{"compound": "TaO (tantalum oxide)", "space_group": "R-3m", "method": "WC", "electronic density of states near the Fermi level (within about 0.2 eV) [states/eV per atom]": 0.432, "average vF [10⁵ m/s]": 7.684}